formula, space group, system, method, remark, dipolar hyperfine constant T for ⁴⁷Ti (A∥ = a_iso + 2T) [MHz]
HfSiO4, I41/amd, "Si on Hf's site next to Ti on Hf's site, charge -1, spin 1/2, about Cs symmetry, nucleus: Ti with 7 O at 1.97 to 2.21 Å, part of the defect and with the most spin", r²SCAN on HSE06 geometries, "transition-metal guests' couplings missed their lab check; the orbital term is left out, and may be large; in a test radical the isotropic part was over 25% off the all-electron value", 15.6
monoclinic ZrO2, P21/c, "F on O's site next to Ti on Zr's site, charge -1, spin 1, on the O site with 3 Zr at a mean 2.09 Å, about C1 symmetry, nucleus: Ti with 6 O at 2.14 to 2.29 Å and 1 F at 2.20 Å, part of the defect and with the most spin", PBEsol on HSE06 geometries, "transition-metal guests' couplings missed their lab check; the orbital term is left out, and may be large", -2.43
4H-CSi, "P6_3mc, no. 186", "Ti–O complex (Ti_Si–O_C), 4H polytype, charge +1, spin 1/2, on the hexagonal site of C and the quasi-cubic site of Si, about Cs symmetry, nucleus: Ti with 3 C at 2.00 to 2.14 Å and 1 O at 2.13 Å, part of the defect and with the most spin", r²SCAN on HSE06 geometries, "transition-metal guests' couplings missed their lab check; the orbital term is left out, and may be large; in a test radical the isotropic part was over 25% off the all-electron value", 12.1